| Formula | Symmetry | Case | Functional | Remark | Calculated band gap [eV] |
|---|---|---|---|---|---|
| ordered Nb₃In₀.₅Ga₀.₅ | Pm3̄ | +2.4% [111] uniaxial strain, lateral dimensions fixed | HSE06 | - | 0.00 |
| Rb2CuAuCl2Br4 | I4/mmm | at 1 GPa | HSE06 | doubtful: two programs disagree under PBEsol | 1.02 |